Task: estimate the HSE result for Oᵢ in α-germanium selenide (space group Pnma, no. 62).
Answer: r_min(O–Ge), charge state q = 0 1.74 Å and r_min(O–Ge), charge state q = -2 1.89 Å

Q: What does harmonic transition-state theory on r2SCAN+rVV10//rev-vdW-DF2 give for the reaction Cu(acac)2* + H* → Cu(acac)* + Hacac* on Cu(111) (Hacac: acetylacetone (enol), acac: acetylacetonate) (remark: the same calculation in rev-vdW-DF2 missed its lab check on barriers; the saddle is only one stage's, and another may be higher; DFT didn't follow the whole path)?
A: The log10 k_fwd (s⁻¹ per site, unit coverages) at 200 °C is 3.8, the log10 k_fwd (s⁻¹ per site, unit coverages) at 300 °C is 5.3, the log10 k_fwd (s⁻¹ per site, unit coverages) at 400 °C is 6.4 and the 300 °C reverse rate constant per site at unit coverages, log10(k/s⁻¹) is 7.3.

Task: estimate the GGA-PBEsol result for the (210) surface of Ta (space group Im-3m) (unreconstructed, vicinal to (110)) (remark: not checked against measurements).
Answer: specific surface energy 2.80 J/m2
Measurements on Ta (bcc, Im-3m) find a mean surface energy of 2.9 J/m² (value for 0 K).

Q: What does r²SCAN give for ThMn12-type titanium beryllide (r2SCAN structure)?
A: The average Fermi velocity is 6.73 ×10⁵ m/s.